{"formula": "SrMgZn2Al2", "sg": "P-3m1, No. 164", "xc": "PBEsol+D3(BJ)", "calculated band gap [eV]": 0.0}
{"formula": "ordered CrSe1.5S0.5", "sg": "Cm, No. 8", "xc": "HSE06", "remark": "doubtful: the cells may be in different spin or electronic states, so their differences needn't come from the stated change", "calculated band gap [eV]": 0.0}
{"formula": "Y2HfN", "sg": "Immm, No. 71", "xc": "r²SCAN", "ρ_calc [g/cm^3]": 6.954, "average nearest-neighbor distance ⟨dNN⟩ [Å]": 2.308, "unit cell dimension a [Å]": 3.581, "cell parameter along the b axis [Å]": 4.357, "c-axis length [Å]": 11.34, "average distance from the Y site to its 2 nearest neighbors [Å]": 2.437}
{"formula": "Ba3O2S", "sg": "P-3m1, No. 164", "xc": "r²SCAN", "CBM effective mass [m0]": 0.49}